PBE run on DyCrSn [No. 62] finished: lattice parameter along the a axis = 7.350 Å, b = 4.636 Å, c = 8.144 Å